Calculated properties

When tetragonal Rb5RhTeO2 (space group P4/mmm, No. 123) (lattice parameters set to Rb5RhSeO2 values) is calculated with DD-r²SCANH, the largest spin moment on one atom is 1.507 μB.